{"formula": "Fe9Rh7", "sg": "Pm-3m", "xc": "r²SCAN", "mean net atomic charge of Fe from Bader analysis [e]": 0.54, "mean net atomic charge of Rh from Bader analysis [e]": -0.70}
{"formula": "Ag3Mg2Ba", "sg": "No. 63", "xc": "r²SCAN", "mean net atomic charge of Ba from Bader analysis [e]": 1.27, "mean net atomic charge of Mg from Bader analysis [e]": 1.40, "mean net atomic charge of Ag from Bader analysis [e]": -1.35}
{"formula": "Mn5LiI12", "sg": "No. 12", "xc": "r2SCAN+U+rVV10", "mean net atomic charge of Li from Bader analysis [e]": 0.90, "mean net atomic charge of Mn from Bader analysis [e]": 1.21, "mean net atomic charge of I from Bader analysis [e]": -0.58}
{"formula": "SnLi2P6O18", "sg": "No. 1", "xc": "r²SCAN", "mean net atomic charge of Li from Bader analysis [e]": 0.92, "mean net atomic charge of Sn from Bader analysis [e]": 2.80, "mean net atomic charge of P from Bader analysis [e]": 3.87, "mean net atomic charge of O from Bader analysis [e]": -1.55}
{"formula": "Tl2TiCl5F", "sg": "I4mm", "xc": "r2SCAN+rVV10", "mean net atomic charge of Tl from Bader analysis [e]": 0.81, "mean net atomic charge of Ti from Bader analysis [e]": 2.19, "mean net atomic charge of Cl from Bader analysis [e]": -0.63, "mean net atomic charge of F from Bader analysis [e]": -0.67}
{"formula": "MnNi5Ge", "sg": "P4/mmm", "xc": "r²SCAN", "mean net atomic charge of Mn from Bader analysis [e]": 0.70, "mean net atomic charge of Ni from Bader analysis [e]": -0.16, "mean net atomic charge of Ge from Bader analysis [e]": 0.11}
{"formula": "TiCr2Li3O6", "sg": "No. 2", "xc": "r2SCAN+U", "mean net atomic charge of Li from Bader analysis [e]": 0.90, "mean net atomic charge of Cr from Bader analysis [e]": 1.80, "mean net atomic charge of Ti from Bader analysis [e]": 2.00, "mean net atomic charge of O from Bader analysis [e]": -1.39}
{"formula": "V4Rh3Ir", "sg": "Pmc21", "xc": "r²SCAN", "mean net atomic charge of V from Bader analysis [e]": 1.10, "mean net atomic charge of Rh from Bader analysis [e]": -0.99, "mean net atomic charge of Ir from Bader analysis [e]": -1.42}
{"formula": "Ca2NiCuP2", "sg": "P-6m2", "xc": "r²SCAN", "mean net atomic charge of Ca from Bader analysis [e]": 1.42, "mean net atomic charge of Ni from Bader analysis [e]": -0.30, "mean net atomic charge of Cu from Bader analysis [e]": -0.09, "mean net atomic charge of P from Bader analysis [e]": -1.23}
{"formula": "Ta2AgTe4", "sg": "No. 6", "xc": "r2SCAN+rVV10", "mean net atomic charge of Ag from Bader analysis [e]": 0.16, "mean net atomic charge of Ta from Bader analysis [e]": 1.10, "mean net atomic charge of Te from Bader analysis [e]": -0.59}
{"formula": "InAgZr6", "sg": "No. 200", "xc": "r²SCAN", "mean net atomic charge of Zr from Bader analysis [e]": 0.57, "mean net atomic charge of Ag from Bader analysis [e]": -1.83, "mean net atomic charge of In from Bader analysis [e]": -1.61}
{"formula": "Sc6Sb5Se", "sg": "No. 12", "xc": "r²SCAN", "mean net atomic charge of Sc from Bader analysis [e]": 1.59, "mean net atomic charge of Sb from Bader analysis [e]": -1.62, "mean net atomic charge of Se from Bader analysis [e]": -1.45}